Simulation summary

DD-PBE0 on HSE06 geometries run on zincite (zinc oxide), Li–N complex (Li_Zn–N_O), charge -1, spin 1/2, about C3v symmetry, nucleus: Li with 3 O at 1.92 Å and 1 N at 2.32 Å, part of the defect, 2.32 Å from the atom with the most spin finished: ⁷Li isotropic hyperfine coupling constant = 7.79 MHz, anisotropic ⁷Li hyperfine constant b (A∥ = a + 2b) = 3.41 MHz, e²qQ/h for ⁷Li = -0.28 MHz, N↑ − N↓ in the atom's Voronoi cell = 0.040 electrons
optB88-vdW//rev-vdW-DF2 run on reaction CH3OH* → CH3* + OH* on Rh(111) precovered with 2.5 Me-amd per nm², 1.57 nm² cell, Me-amd: N,N'-dimethylacetamidinate (remark: not checked against measurements) finished: reaction energy with each species adsorbed separately = 0.02 eV
r2SCAN meta-GGA run on In-Ga-O in the amorphous phase (In:Ga at. ratio 1:5), In atom (bonded to 6 O; 4.00 Å from the defect) at interstitial H (charge +1; as a hydroxyl; nearest metals Ga at 2.3 Å, Ga at 2.5 Å, In at 2.8 Å, Ga at 2.8 Å and In at 3.3 Å) (remark: not checked against measurements; a learned potential made the glass; includes a lasting rearrangement of the glass; without the cell's charged background, about 0.2 eV higher per unit of positive charge; with the core hole its sign may differ) finished: ΔEB(In 1s, initial state) with respect to the pristine-film In average = -0.06 eV, initial-state In 1s core-level binding energy shift relative to the same atom in the defect-free structure = -0.14 eV
r2SCAN meta-GGA run on zinc-blende indium phosphide (F-43m, no. 216), Mg–P complex (Mg_In–P_In), charge 0, C1 symmetry, local vibrational mode: the 6th highest of 12 found about its light atoms, mostly of atoms other than the defect's P and Mg, in a phonon gap (remark: its lab check passed, but had no case like this; further local modes may be missing) finished: mode frequency (harmonic) = 266 cm⁻¹, harmonic vibrational wavenumber after ²⁴Mg → ²⁶Mg substitution of the defect Mg atom = 265 cm⁻¹
HISS run on ordered Hf0.5Zr0.5O2 (Pc, no. 7), S incorporated on the O sublattice (S_O), 2Hf+1Zr-coordinated O site (mean 2.11 Å), net spin polarization 0 μB in the +2 charge state and 1 μB in the +1 charge state, +1 state taken in its metastable configuration (remark: a lower electronic state was found; one charge is never the lowest (negative U); the carrier changes its orbital on the way; one vibration describes it poorly; from an extrapolated curve; such barriers missed their lab check, and real ones can be far lower) finished: classical thermal barrier for electron capture from the 1D configuration-coordinate model, starting charge state +2 = 0.02 eV
HSE06 hybrid DFT run on a Ga dangling bond (backed by three N) with added H near the interface of Si3N4 on the polar faces of GaN, 0.6 Å into the GaN from interface 1, the Ga face, (0001), of GaN against Si3N4 (remark: one site in one model; a lower structure may be missing; the passivant doesn't stay bonded at the defect; a form with H as a separate proton is probably lower; the defect moves or rebonds away from this site; not checked against measurements) finished: binding energy of H relative to a free H atom (positive if bound), charge state -1 before and after binding = 1.30 eV
r2SCAN with HSE06 band edges run on Ga3AlP4 (P-43m), interstitial F, an ordered alloy (remark: a lower state may be missing) finished: most positive thermodynamically stable charge state = 1 e, lowest stable charge state = -1 e
PBEsol on r2SCAN geometries run on Ta2AlC (P63/mmc, no. 194), Li incorporated on the Ta sublattice (Li_Ta) (remark: not checked against measurements) finished: solution energy of Li relative to bulk Li and bulk Ta = 1.65 eV
PBEsol on HSE06 geometries run on periclase (magnesium oxide), Au incorporated on the Mg sublattice (Au_Mg), charge 0, spin 1/2, about D4h symmetry, nucleus: Mg with 6 O at 1.93 to 2.13 Å, 4.3 Å from the atom with the most spin, mean of 2 alike (remark: the isotropic part lacks core polarization) finished: isotropic hyperfine constant a(²⁵Mg) = 0.50 MHz, ²⁵Mg axial hyperfine parameter b (A∥ = a + 2b) = -0.01 MHz
DFT (PBEsol) run on Cl substituting for Si at the coincidence CoSi2–Ta interface (Si-terminated CoSi2(111), bcc Ta(110)), area per solute 1.22 nm², surface cell ratio 5:8, relative rotation 24.7°, residual Ta strain 0.5% / -1.5% (remark: not checked against measurements; an idealized interface, with no sites tried inside the Ta) finished: energy change on moving the solute from a substitutional site in bulk CoSi2 to the most stable segregation site = -0.82 eV
r2SCAN on HSE06 geometries run on α-aluminum oxide, La–La complex (La_Al–La_Al), charge state +1, total spin 1/2, approximate point group C1 finished: total spin population on the Al atoms = -0.01 electrons, total spin population on the La atoms = 0.03 electrons, total spin population on the O atoms = 0.98 electrons
DD-RSH-CAM run on MgZnSe2 (P-4m2), interstitial Pt, an ordered alloy (remark: a lower state may be missing; this method missed its lab check) finished: most positive thermodynamically stable charge state = 2 e, lowest stable charge state = 0.00 e